Simulation summary

Task: estimate the rev-vdW-DF2 result for an ordered monolayer of the alcohol C12H26O (R-OH → RO* + ½ H2, R = dodecyl) on Ir(111) (clean surface) (1-molecule cell, 5.24 molecules/nm²) (remark: this kind of calculation missed its lab check).
Answer: film thickness from the topmost atom of the uncoated substrate to the topmost atom of the monolayer, ignoring hydrogen 17.0 Å

Q: What does rev-vdW-DF2 give for an ordered monolayer of the sulfonic acid C10H5F17O3S (R-SO3H → RSO3* + H*, R = 1H,1H,2H,2H-perfluorodecyl, H* on a surface anion) on bare SnO2(110) in the rutile structure (2-molecule cell, 3.11 molecules/nm²) (remark: this kind of calculation missed its lab check; sensitive to the slab's thickness)?
A: The film thickness from the topmost atom of the uncoated substrate to the topmost atom of the monolayer, ignoring hydrogen is 13.7 Å.

Q: What does rev-vdW-DF2 give for an ordered monolayer of the carboxylic acid C7HF5O2 (R-COOH → RCOO* + ½ H2, R = pentafluorophenyl) on W(110) (clean surface) (2-molecule cell, 4.04 molecules/nm²) (remark: this kind of calculation missed its lab check)?
A: The film thickness from the topmost atom of the uncoated substrate to the topmost atom of the monolayer, ignoring hydrogen is 8.4 Å.

Task: estimate the rev-vdW-DF2 result for an ordered monolayer of the alkyne C20H38 (R-C≡CH → RCC* + ½ H2, R = octadecyl) on Rh(111) (clean surface) (1-molecule cell, 5.36 molecules/nm²) (remark: this kind of calculation missed its lab check).
Answer: film thickness from the topmost atom of the uncoated substrate to the topmost atom of the monolayer, ignoring hydrogen 24.8 Å

Task: estimate the rev-vdW-DF2 result for an ordered monolayer of the aminosilane C12H29NSi (O-H* + R-SiMe2(NMe2) → O-SiMe2R* + HNMe2, R = octyl) on Si(111), with one OH on each top Si atom (2.61 molecules per nm², 1 per cell) (remark: this kind of calculation missed its lab check).
Answer: film thickness from the topmost atom of the uncoated substrate to the topmost atom of the monolayer, ignoring hydrogen 8.0 Å

Task: estimate the rev-vdW-DF2 result for an ordered monolayer of the phosphonic acid C8H19O3P (R-PO(OH)2 → RPO3H* + H*, R = octyl, H* on a surface anion) on bare hexagonal La2O3(0001) (2-molecule cell, 4.99 molecules/nm²) (remark: this kind of calculation missed its lab check; protons moved, so the layer isn't quite the equation's product; includes a rearrangement of the surface).
Answer: film thickness from the topmost atom of the uncoated substrate to the topmost atom of the monolayer, ignoring hydrogen 13.0 Å

Q: What does rev-vdW-DF2 give for an ordered monolayer of the carboxylic acid C12H22O2 (R-COOH → RCOO* + H*, R = undec-10-enyl, H* on a surface anion) on pristine (101) face of TiO2 in the anatase structure (1-molecule cell, 2.58 molecules/nm²) (remark: this kind of calculation missed its lab check)?
A: The film thickness from the topmost atom of the uncoated substrate to the topmost atom of the monolayer, ignoring hydrogen is 8.0 Å.

Q: What does rev-vdW-DF2 give for an ordered monolayer of the phosphonic acid C11H25O4P (R-PO(OH)2 → RPO3H* + H*, R = 11-hydroxyundecyl, H* on a surface anion) on bare AlN(10-10) (3.24 molecules per nm², 1 per cell) (remark: this kind of calculation missed its lab check; protons moved, so the layer isn't quite the equation's product)?
A: The film thickness from the topmost atom of the uncoated substrate to the topmost atom of the monolayer, ignoring hydrogen is 12.0 Å.

Q: What does rev-vdW-DF2 give for an ordered monolayer of the thiol C6H6S (R-SH → RS* + H*, R = phenyl, H* on a surface anion) on bare (1-102)-oriented α-Al2O3 substrate (2-molecule cell, 2.74 molecules/nm²) (remark: this kind of calculation missed its lab check)?
A: The film thickness from the topmost atom of the uncoated substrate to the topmost atom of the monolayer, ignoring hydrogen is 3.8 Å.

Q: What does rev-vdW-DF2 give for an ordered monolayer of the phosphonic acid C6H7O3P (R-PO(OH)2 → RPO3H* + H*, R = phenyl, H* on a surface anion) on pristine (110) face of RuO2 (2-molecule cell, 3.4 molecules/nm²) (remark: this kind of calculation missed its lab check; r2SCAN+rVV10's magnetism here may be an artefact; without spin, though the layer may be magnetic)?
A: The film thickness from the topmost atom of the uncoated substrate to the topmost atom of the monolayer, ignoring hydrogen is 5.4 Å.

Q: What does rev-vdW-DF2 give for an ordered monolayer of the carboxylic acid C8H8O2 (R-COOH → RCOO* + ½ H2, R = benzyl) on Cu(100) (clean surface) (2-molecule cell, 4.51 molecules/nm²) (remark: this kind of calculation missed its lab check)?
A: The film thickness from the topmost atom of the uncoated substrate to the topmost atom of the monolayer, ignoring hydrogen is 7.3 Å.